Computed values

formula; space group; theory; formation energy [eV per atom]
Hf2Li10MoN8; P21; r2SCAN meta-GGA; -1.05